DFT results

According to r2SCAN meta-GGA, Cr3NZn [P-4m2] has a shear modulus G of 81 GPa and a Young's modulus of 201 GPa.